Computed values

PBEsol run on Al5 In2 Sb7 in No. 44 finished: unit-cell parameter a = 4.435 angstrom, b-axis lattice constant = 30.97 angstrom, unit cell dimension c = 6.237 angstrom